Computed values

At the hybrid DFT (HSE06) level, Li3AgNb4O12 (Im-3, cubic) shows a calculated band-gap energy of 3.3 eV.
At the r²SCAN+rVV10 level, Na2SnSCl2 (Imm2, orthorhombic) shows a calculated band-gap energy of 0.7 eV.